Simulation summary

When one Cl atom captured by the Si monovacancy in CoSi in P2₁3 is calculated with RPBE on rescaled r2SCAN geometries (remark: not checked against measurements; the small cell strains the interstitial, raising its energy), the log₁₀ cv for 50% Cl trapping at 100 °C (cv in vacancies per host atom) is -85.4, the log₁₀ cv for 50% Cl trapping at 400 °C (cv in vacancies per host atom) is -47.5 and the log₁₀ cv for 50% Cl trapping at 800 °C (cv in vacancies per host atom) is -30.0. We ran HSE06 on B at the C site with added H near the interface between SiO₂ and 4H-SiC(112̄0) (2.2 Å into the 4H-SiC from interface 1) (remark: one site in one model; the passivant doesn't stay bonded at the defect; its depth differs with its charge) and found that its net spin moment, q = +2 is 0.00 Bohr magnetons. We ran ωB97M-V/SMD//B3LYP-D4 with no outer waters on the aqueous speciation reaction [Ru(OH)₄(H₂O)₂] + C₂H₄O₂ = [Ru(C₂H₃O₂)(OH)₃(H₂O)₂] + H₂O (ligand, in any protonation state: acetate) (remark: not checked against measurements, and ωB97M-V/SMD's mean absolute error on binding constants is 9.3 log units) and found that its decimal logarithm of the equilibrium constant K at 25 °C is 4.5 and its ΔrG° at 25 °C is -25.5 kJ/mol. When the ligand transfer O* + SOBr2 → O-SOBr* + Br*, which hands Br to a top Zn atom (originally bonded to 3 O) on pristine wurtzite ZnO(101̄0) (surface unit cell of 1.34 nm²) is calculated with r2SCAN+rVV10 (remark: other bonds change too; the saddle covers only a later part of the step), the transition-state Bader charge of the reacting Zn atom is 1.26 e, the transition-state Bader charge of the reacting O atom is -1.33 e, the transition-state Bader charge of the reacting S atom is 2.30 e and the transition-state Bader charge of the reacting Br atom is -0.47 e. We ran RPBE on Ni-segregated Rh(111)/wz-AlN(0001̄) coincidence interface, N-terminated (one solute per 0.75 nm² of interface, lattice-matched at 4:3 surface cells with a 30° twist, mismatch strain of -0.1% and -0.1% taken up by AlN) (remark: the same calculation in r2SCAN missed its lab check; an idealized interface, with no sites tried inside the AlN) and found that its ΔW_sep per solute atom (Rice-Wang), solute on the Rh fracture surface, negative for embrittlement is 0.24 eV. When the etch step (*N)Si(OH)3 + H2O(g) → *NH + Si(OH)4(g) (H2O breaking the last Si-N back bond; once the site has reacted with 2 H2O) on amorphous Si3N4 with 4.3 NH2 and 4.3 NH per nm² (at the Si that starts bonded to O at 1.63, O at 1.64, O at 1.64 and N at 1.71 Å, whose 1.71 Å bond breaks, 1.16 nm² cell) is calculated with r2SCAN+rVV10 (remark: its edge-sharing tetrahedra may be unusually reactive; one patch of a glass that a learned potential made; one site of one small amorphous model; the surface is metastable, as it has a lower form), the zero-point correction ΔE_ZPE to the energy of reaction from isolated reactants to isolated products is 0.01 eV. We ran HSE06 on the Vac(Ga)-Hᵢ complex in GaP (charge 0, spin 1, about C3v symmetry, nucleus: Ga with 4 P at 2.34 to 2.37 Å, 2.34 Å from the atom with the most spin, mean of 3 alike) (remark: the isotropic part lacks core polarization) and found that its gallium-69 contact hyperfine constant is -24.8 MHz and its anisotropic part (A∥ − a_iso)/2 of the ⁶⁹Ga hyperfine interaction is -0.67 MHz. When Ag on Si's site in NiSi2 in Fm-3m (rich limits set by the pure elements or spontaneous vacancies, ignoring other compounds) is calculated with PBEsol on r2SCAN geometries (remark: not checked against measurements), the solution energy of Ag under Ni-rich conditions, relative to bulk Ag is -0.28 eV and the solution energy of Ag under Si-rich conditions, relative to bulk Ag is 0.40 eV. When the loss of one H atom from adsorbed CH₃CH₂I to the Ru(0001) surface, leaving CH₂CH₂I* and H*, at a CO precoverage of 9.8 per nm² (1.02 nm² surface supercell) is calculated with harmonic transition-state theory on rev-vdW-DF2 (remark: this method missed its lab check on clean surfaces' barriers; any barrier to entering the layer is left out; only an estimate, as no saddle converged; further bonds break past the saddle), the log10 of the reactive sticking probability at 300 °C, assuming no blocking by the layer is -2.2. When the N(O)-Zn(Ga) complex in InGaZnO₄ in P2/m (cation-ordered structure, O site coordinated by 2 Ga + 2 Zn, average distance 1.99 Å, total magnetic moment 2 μB for q = +2 and 1 μB for q = +1, metastable configuration for q = +2) is calculated with r2SCAN (remark: one charge is never the lowest (negative U); such values missed their lab check), the effective phonon energy ħΩ in charge state +2, along the +2/+1 configuration coordinate is 20 meV, the energy released on relaxing charge state +1 from the equilibrium geometry of charge state +2 to its own is 1.21 eV, the S (q = +1, from the q = +2 geometry) is 47 and the effective phonon energy ħΩ in charge state +1, along the +2/+1 configuration coordinate is 22 meV. When a Hf atom (bonded to 4 N, and to O of the surface) of intact adsorbed Hf(NMe2)4 on hydroxylated monoclinic HfO2(-111), with 2.3 terminal OH, 2.3 bridging OH and 2.3 H2O per nm² (coverage 0.76 per nm²) is calculated with r2SCAN ΔSCF on r2SCAN+rVV10 geometries (remark: its lab check passed, but had no case like this; its calibration, in a metal, may not carry over; at best metastable, as a reacted form is lower; a bond of the surface opens; less sure for a transition metal in a compound), the binding energy Eb of the hafnium 4f7/2 level with respect to the vacuum level of the surface without adsorbates (calibrated to one measured line) is 20.20 eV. We ran r2SCAN on an In atom (bonded to 5 O; 3.75 Å from the defect) at interstitial H (charge +1; as a hydroxyl; nearest metals In at 2.6 Å, In at 2.7 Å, In at 2.7 Å, In at 2.9 Å and In at 2.9 Å) in a-In₂O₃ (remark: such values missed their lab check, which had only other elements; a learned potential made the glass) and found that its C_Q (e²qQ/h) of ¹¹⁵In is -237 MHz and its quadrupolar asymmetry is 0.56. When Al on As's site in zinc-blende AlAs in F-43m (net spin 2 μB at charge +2 and 3 μB at charge +1) is calculated with HSE06 (remark: one charge is never the lowest (negative U); such barriers missed their lab check, and real ones can be far lower), the hole capture barrier Eb (classical, CCD, initial charge state q = +1) is 0.10 eV. We ran r2SCAN+rVV10 on the band of the rock of CH3 bonded to Al and Mo (mixed with the rock of CH3 bonded to Al; the lower in wavenumber of 2 such; one mode per cell) at the reacting site after the step AlMe3 → AlMe2* + Me* on bare (110)-oriented Mo (1.1 nm² supercell) (remark: not checked against measurements; the product may have lower forms) and found that its out-of-plane IR intensity per cell is 0.0 km/mol. When the C(Si)-Mg(Si) complex in 4H-SiC (hk configuration on Si sites, total magnetic moment 3 μ_B for q = +1 and 2 μ_B for q = 0) is calculated with HISS (remark: the spin is unsure), the generalized coordinate change ΔQ, charge states +1/0 is 0.90 amu^½ Å and the ΔR_max between charge states +1 and 0 is 0.10 Å. When the Nb(Zr)-Vac(Zr) complex in m-ZrO₂ (charge -3, atom: Nb with 7 O at 1.81 to 2.40 Å, part of the defect) is calculated with HSE06 ΔSCF on r2SCAN geometries (remark: such values missed their lab check, which had only other elements), the ΔEB(Nb 3d) relative to Nb_Zr (q = +1) is -1.18 eV. When gaseous MnCp(CO)(OH2) (name: aqua(carbonyl)(cyclopentadienyl)manganese) is calculated with G0W0@ωB97X-D3(BJ)//ωB97X-D3(BJ) (remark: not checked against measurements; a ground state's spin is unsure), the vertical ionization energy from occupied level 25 (counted from the HOMO, degenerate levels as one) is 33.1 eV and the vertical ionization energy from occupied level 26 (counted from the HOMO, degenerate levels as one) is 33.7 eV. We ran PBEsol ΔSCF on r2SCAN+rVV10 geometries on an F atom (bonded to Nb; accepting an H bond from O; one of 4 alike) of intact adsorbed NbF5 on α-cristobalite SiO₂(101) surface with 4.9 single silanol groups per nm² (0.61 nm⁻² coverage) (remark: not checked against measurements) and found that its F 1s core-level shift vs. the mean of the 5 F atoms bonded to Nb in gas-phase NbF₅ is -1.50 eV. We ran DD-PBE0 on HSE06 geometries on the C(B)-Hᵢ complex in c-BN (charge -1, spin 1/2, about Cs symmetry, nucleus: N with 1 C at 1.44 Å and 3 B at 1.53 to 1.61 Å, 1.44 Å from the atom with the most spin, mean of 2 alike) (remark: this charge is never the stable one) and found that its a_iso(¹⁴N) is 9.07 MHz, its ¹⁴N anisotropic hyperfine constant b (A∥ = a + 2b) is 1.77 MHz, its CQ(¹⁴N) is 1.84 MHz and its site spin magnetisation (Voronoi-cell integration) is 0.029 electrons. We ran PBEsol on Mg and Zr co-doped wurtzite GaN (8.33% and 8.33% of cation sites, respectively) ((0001) film under +2% biaxial strain, one quasirandom Ga₄₀Mg₄Zr₄N₄₈ supercell, lowest of the unconstrained polarization-reversal paths found, 48 f.u. reversed) (remark: not checked against measurements) and found that its ferroelectric switching barrier is 87.6 meV per formula unit. We ran r2SCAN+rVV10 on the band of the O-H stretch of OH bonded to Al and Hf (one mode per cell) at the reacting site after the step O-H* + HfCl4 → O-HfCl3* + HCl on amorphous Al₂O₃ with a surface OH density of 7.2 nm⁻² (1.1 nm² supercell) (remark: one small patch, and a learned potential made the glass; other bonds also changed, which the equation doesn't show; the product may have lower forms) and found that its average length of the stretching bonds is 0.960 Å and its interatomic force constant along the bond axis, from the Cartesian Hessian is 50.1 eV/Å². When an ordinary near-interfacial Si–Si bond in a SiO₂-on-Si₀.₇₅Ge₀.₂₅(001) stack (Si₀.₇₅Ge₀.₂₅ strained to a∥ = a_Si) (1.6 Å into the Si0.75Ge0.25 from interface 1, total charge 0, reaction: Si-Si + H2S → Si-SH + H-Si) is calculated with HISS (remark: one path at one site in one model; an end point may not be fully relaxed; the reactants have a lower arrangement; not checked against measurements), the energy of the initial state with respect to the neutral site plus free H₂S is 0.95 eV. When an In atom (bonded to 6 O; 3.98 Å from the defect) at an O vacancy (charge 0; the missing O was bonded to 4 Zn; nearest metals Zn at 1.6 Å, Zn at 1.6 Å, Zn at 1.7 Å, Zn at 2.1 Å and Ga at 3.5 Å) in amorphous multicomponent oxide with In, Ga and Zn cations in a mole ratio of 5:1:6 is calculated with HSE06 on r2SCAN geometries (remark: such values missed their lab check, which had only other elements; a learned potential made the glass), the C_Q (e²qQ/h) of ¹¹⁵In is 234 MHz. When C on O's site next to Ga on Hf's site in HfZrO4 in Pc (polar orthorhombic phase, Hf and Zr in alternate (001) planes, charge +3, at a 3-fold site of O, C1 symmetry, local vibrational mode: the 3rd highest of 4) is calculated with r2SCAN (remark: its lab check passed, but had no case like this; the structure may be metastable in r2SCAN), the ω_harm is 888 cm⁻¹ and the vibrational frequency in the harmonic approximation with the defect's C labelled as ¹³C rather than ¹²C is 867 cm⁻¹.